Computed values

* Cd3HgSTe3 in Pm, at 3 gigapascals: hybrid DFT (HSE06) lowest zone-centre optic mode frequency (negative when imaginary) 16.73 cm⁻¹